First-principles data

PBEsol gives an iodine dopant on a tellurium site (I(Te)) in Pb3S2Te (P-1) (1 of 4 replaced) (remark: doubtful) an energy of substitution of -0.1 eV.
PET-OMat-S (machine-learned potential) gives the (110) surface of Mg2NiAg (Fm-3m) (4.5 Å film) a surface energy of 0.9 J/m2.
HSE06 predicts that an yttrium dopant on a zirconium site (Y(Zr)) in ZrTiIr (C2/m) (1 of 12 replaced) has a DOS within ~0.4 eV of EF of 0.559 states/eV per atom.
PBEsol+SOC gives the (110) surface plane of plutonium antimonide (Fm-3m) (10.9 Å slab) a DOS within ~0.2 eV of EF of 3.612 states/eV per atom, a highest spin moment of any atom of 4.897 Bohr magnetons and a highest atom-resolved orbital moment mL in absolute value of 2.956 Bohr magnetons.
r2SCAN gives the (001) surface plane of ordered In0.5Al0.5Se (C2/c) (12.3 Å slab) an electron affinity of 3.8 eV.
PBEsol predicts that TiNb2Mo5 (I4/mmm) has a DOS within ~0.4 eV of EF of 0.779 states/eV per atom.
PBEsol predicts that the (001) surface plane of Fe2Rh2Pt5 (Fmmm) (11.5 Å slab) has a DOS within ~0.2 eV of EF of 1.206 states/eV per atom, a spin polarisation near the Fermi level of 1.71 % and a highest spin moment of any atom of 3.214 Bohr magnetons.
PET-OMat-S (machine-learned potential) predicts that LaPdCuGa (R3m) has a heat of formation of -0.6 eV per atom.
PBEsol predicts that a neutral Fe-on-Rh antisite in CrFe4Rh (F-43m) (24-atom cell) (remark: doubtful) has a mean radial displacement of the defect's first coordination shell (positive outward) of -0.007 Å and a largest host-atom relaxation distance of 0.014 Å.
HSE06 gives the (100) surface of AgCu2Al2 (P4/mbm) (3.6 Å film) (remark: doubtful: it includes the strain energy of another functional's geometry) a surface energy of 1.0 J/m2.
LDA gives molybdenum hemicarbide (P-31m) a DOS within ~0.4 eV of EF of 0.660 states/eV per atom.
optPBE-vdW predicts that CuGe4 (P3_121) (remark: doubtful: it includes the strain energy of another functional's geometry) has a heat of formation of 0.2 eV per atom.
HSE12 gives TiTa2NbC4 (P4/mmm) a DOS within ~0.4 eV of EF of 0.244 states/eV per atom.
MGGAC gives the (001) surface of Ru5Rh (C2/m) (8.5 Å film) a DOS within ~0.2 eV of EF of 1.171 states/eV per atom.
optB88-vdW predicts that a neutral vacant copper site (Va(Cu)) in Pd7Cu (Fm-3m) (32-atom host supercell) (remark: doubtful) has a DOS within ~0.4 eV of EF of 1.405 states/eV per atom.
HISS gives the (110) surface of Nb5Mn4Ru (P4/mmm) (4.3 Å film) a net magnetization of 0.7 μB/atom.